First-principles data

r2SCAN gives Al3W2Sc4C3 (space group C2/c) a mean atoms-in-molecules (AIM) basin volume for Sc of 10.6 Å^3, a mean atoms-in-molecules (AIM) basin volume for W of 18.4 Å^3, a mean atoms-in-molecules (AIM) basin volume for Al of 22.2 Å^3 and a mean atoms-in-molecules (AIM) basin volume for C of 13.1 Å^3.
r2SCAN gives La6Zn5Al (space group Cmmm) a mean atoms-in-molecules (AIM) basin volume for La of 25.8 Å^3, a mean atoms-in-molecules (AIM) basin volume for Zn of 27.1 Å^3 and a mean atoms-in-molecules (AIM) basin volume for Al of 30.1 Å^3.
r2SCAN predicts that Ir8YLa3 (space group R3m) has a mean atoms-in-molecules (AIM) basin volume for La of 18.6 Å^3, a mean atoms-in-molecules (AIM) basin volume for Y of 14.1 Å^3 and a mean atoms-in-molecules (AIM) basin volume for Ir of 19.4 Å^3.
r2SCAN gives Mg6RhZn (space group I4/mmm) a mean atoms-in-molecules (AIM) basin volume for Mg of 12.8 Å^3, a mean atoms-in-molecules (AIM) basin volume for Rh of 45.2 Å^3 and a mean atoms-in-molecules (AIM) basin volume for Zn of 28.2 Å^3.
r2SCAN gives Sn3AgRh4Sr2 (space group P-4m2) a mean atoms-in-molecules (AIM) basin volume for Sr of 18.7 Å^3, a mean atoms-in-molecules (AIM) basin volume for Rh of 23.3 Å^3, a mean atoms-in-molecules (AIM) basin volume for Ag of 20.3 Å^3 and a mean atoms-in-molecules (AIM) basin volume for Sn of 22.2 Å^3.
r2SCAN predicts that ZnMoNbTi (space group P4mm) has a mean atoms-in-molecules (AIM) basin volume for Ti of 11.0 Å^3, a mean atoms-in-molecules (AIM) basin volume for Nb of 16.0 Å^3, a mean atoms-in-molecules (AIM) basin volume for Mo of 19.6 Å^3 and a mean atoms-in-molecules (AIM) basin volume for Zn of 17.3 Å^3.
r2SCAN predicts that CdPd5Se (space group P4/mmm) has a mean atoms-in-molecules (AIM) basin volume for Pd of 16.8 Å^3, a mean atoms-in-molecules (AIM) basin volume for Cd of 14.8 Å^3 and a mean atoms-in-molecules (AIM) basin volume for Se of 15.8 Å^3.
r²SCAN+rVV10 predicts that TlHgSnBr5 (space group C2/c) has a mean atoms-in-molecules (AIM) basin volume for Tl of 33.9 Å^3, a mean atoms-in-molecules (AIM) basin volume for Hg of 26.5 Å^3, a mean atoms-in-molecules (AIM) basin volume for Sn of 23.8 Å^3 and a mean atoms-in-molecules (AIM) basin volume for Br of 39.1 Å^3.
r²SCAN+U predicts that CrNaF4 (space group P21/c) has a mean atoms-in-molecules (AIM) basin volume for Na of 8.4 Å^3, a mean atoms-in-molecules (AIM) basin volume for Cr of 7.5 Å^3 and a mean atoms-in-molecules (AIM) basin volume for F of 14.6 Å^3.
r2SCAN predicts that Mg12PtIn3 (space group P4/mmm) has a mean atoms-in-molecules (AIM) basin volume for Mg of 9.8 Å^3, a mean atoms-in-molecules (AIM) basin volume for Pt of 58.6 Å^3 and a mean atoms-in-molecules (AIM) basin volume for In of 53.2 Å^3.
r2SCAN gives GaPt5Sc6 (space group P2/m) a mean atoms-in-molecules (AIM) basin volume for Sc of 10.4 Å^3, a mean atoms-in-molecules (AIM) basin volume for Pt of 26.6 Å^3 and a mean atoms-in-molecules (AIM) basin volume for Ga of 20.2 Å^3.
r²SCAN+rVV10 predicts that BiSn2La (space group P4/mmm) has a mean atoms-in-molecules (AIM) basin volume for La of 23.2 Å^3, a mean atoms-in-molecules (AIM) basin volume for Sn of 29.5 Å^3 and a mean atoms-in-molecules (AIM) basin volume for Bi of 31.9 Å^3.
r2SCAN predicts that IrBa2O4 (space group I4/mmm) has a mean atoms-in-molecules (AIM) basin volume for Ba of 22.6 Å^3, a mean atoms-in-molecules (AIM) basin volume for Ir of 11.8 Å^3 and a mean atoms-in-molecules (AIM) basin volume for O of 12.6 Å^3.
r2SCAN gives GaRu2CoSc4 (space group R-3m) a mean atoms-in-molecules (AIM) basin volume for Sc of 10.6 Å^3, a mean atoms-in-molecules (AIM) basin volume for Co of 18.9 Å^3, a mean atoms-in-molecules (AIM) basin volume for Ru of 25.5 Å^3 and a mean atoms-in-molecules (AIM) basin volume for Ga of 21.3 Å^3.
r2SCAN predicts that La4Ba3O9 (space group R3) has a mean atoms-in-molecules (AIM) basin volume for Ba of 27.0 Å^3, a mean atoms-in-molecules (AIM) basin volume for La of 19.6 Å^3 and a mean atoms-in-molecules (AIM) basin volume for O of 17.4 Å^3.
r2SCAN predicts that sillimanite (Al2SiO5) has a mean atoms-in-molecules (AIM) basin volume for Al of 3.4 Å^3, a mean atoms-in-molecules (AIM) basin volume for Si of 2.7 Å^3 and a mean atoms-in-molecules (AIM) basin volume for O of 14.7 Å^3.
r2SCAN predicts that Gd3SbO3 (space group C2/m) has a mean atoms-in-molecules (AIM) basin volume for Gd of 16.5 Å^3, a mean atoms-in-molecules (AIM) basin volume for Sb of 40.2 Å^3 and a mean atoms-in-molecules (AIM) basin volume for O of 15.2 Å^3.
r²SCAN+U+rVV10 predicts that Cs2MnI2Br4 (space group I4/mmm) has a mean atoms-in-molecules (AIM) basin volume for Cs of 38.1 Å^3, a mean atoms-in-molecules (AIM) basin volume for Mn of 11.2 Å^3, a mean atoms-in-molecules (AIM) basin volume for I of 43.8 Å^3 and a mean atoms-in-molecules (AIM) basin volume for Br of 35.8 Å^3.
r²SCAN+rVV10 gives GaSiTe3 (space group C2/m) a mean atoms-in-molecules (AIM) basin volume for Ga of 17.7 Å^3, a mean atoms-in-molecules (AIM) basin volume for Si of 16.3 Å^3 and a mean atoms-in-molecules (AIM) basin volume for Te of 40.0 Å^3.
r2SCAN predicts that LaUO2CN2 (space group Cm) has a mean atoms-in-molecules (AIM) basin volume for La of 19.3 Å^3, a mean atoms-in-molecules (AIM) basin volume for U of 20.4 Å^3, a mean atoms-in-molecules (AIM) basin volume for C of 8.2 Å^3, a mean atoms-in-molecules (AIM) basin volume for O of 13.8 Å^3 and a mean atoms-in-molecules (AIM) basin volume for N of 18.5 Å^3.
r2SCAN predicts that ScZrCSe (space group P63mc) has a mean atoms-in-molecules (AIM) basin volume for Sc of 10.2 Å^3, a mean atoms-in-molecules (AIM) basin volume for Zr of 12.9 Å^3, a mean atoms-in-molecules (AIM) basin volume for C of 17.2 Å^3 and a mean atoms-in-molecules (AIM) basin volume for Se of 25.2 Å^3.
r²SCAN+rVV10 predicts that NiSrC (space group P4/nmm) has a mean atoms-in-molecules (AIM) basin volume for Sr of 24.7 Å^3, a mean atoms-in-molecules (AIM) basin volume for Ni of 9.9 Å^3 and a mean atoms-in-molecules (AIM) basin volume for C of 15.4 Å^3.
r2SCAN predicts that Mg14ZrAl (space group Amm2) has a mean atoms-in-molecules (AIM) basin volume for Mg of 16.9 Å^3, a mean atoms-in-molecules (AIM) basin volume for Zr of 60.4 Å^3 and a mean atoms-in-molecules (AIM) basin volume for Al of 46.7 Å^3.
r2SCAN gives Ti3MnLi4S8 (space group R-3m) a mean atoms-in-molecules (AIM) basin volume for Li of 3.6 Å^3, a mean atoms-in-molecules (AIM) basin volume for Mn of 10.5 Å^3, a mean atoms-in-molecules (AIM) basin volume for Ti of 9.4 Å^3 and a mean atoms-in-molecules (AIM) basin volume for S of 26.3 Å^3.
r2SCAN gives La5Ag3 (space group P4/mmm) a mean atoms-in-molecules (AIM) basin volume for La of 29.9 Å^3 and a mean atoms-in-molecules (AIM) basin volume for Ag of 31.8 Å^3.
r2SCAN gives Cr4CoTe8 (space group P-3m1) a mean atoms-in-molecules (AIM) basin volume for Co of 12.2 Å^3, a mean atoms-in-molecules (AIM) basin volume for Cr of 12.2 Å^3 and a mean atoms-in-molecules (AIM) basin volume for Te of 33.3 Å^3.
r2SCAN predicts that Zr2MgGe2 (space group P4/mbm) has a mean atoms-in-molecules (AIM) basin volume for Mg of 7.5 Å^3, a mean atoms-in-molecules (AIM) basin volume for Zr of 17.1 Å^3 and a mean atoms-in-molecules (AIM) basin volume for Ge of 27.1 Å^3.
r2SCAN gives Zn9Y2Ca (space group R-3m) a mean atoms-in-molecules (AIM) basin volume for Ca of 14.3 Å^3, a mean atoms-in-molecules (AIM) basin volume for Y of 16.8 Å^3 and a mean atoms-in-molecules (AIM) basin volume for Zn of 18.7 Å^3.
r²SCAN+rVV10 gives K2Sb2TeSe3 (space group P1) a mean atoms-in-molecules (AIM) basin volume for K of 22.1 Å^3, a mean atoms-in-molecules (AIM) basin volume for Sb of 30.1 Å^3, a mean atoms-in-molecules (AIM) basin volume for Te of 47.8 Å^3 and a mean atoms-in-molecules (AIM) basin volume for Se of 40.0 Å^3.
r2SCAN predicts that BiCsTeO6 (space group P312) has a mean atoms-in-molecules (AIM) basin volume for Cs of 37.5 Å^3, a mean atoms-in-molecules (AIM) basin volume for Bi of 13.3 Å^3, a mean atoms-in-molecules (AIM) basin volume for Te of 8.9 Å^3 and a mean atoms-in-molecules (AIM) basin volume for O of 16.9 Å^3.
r²SCAN+rVV10 predicts that PdK2As2 (space group Cmcm) has a mean atoms-in-molecules (AIM) basin volume for K of 22.5 Å^3, a mean atoms-in-molecules (AIM) basin volume for Pd of 22.3 Å^3 and a mean atoms-in-molecules (AIM) basin volume for As of 34.9 Å^3.
r2SCAN gives Nb5B2P (space group I4/mcm) a mean atoms-in-molecules (AIM) basin volume for Nb of 14.2 Å^3, a mean atoms-in-molecules (AIM) basin volume for B of 11.1 Å^3 and a mean atoms-in-molecules (AIM) basin volume for P of 17.9 Å^3.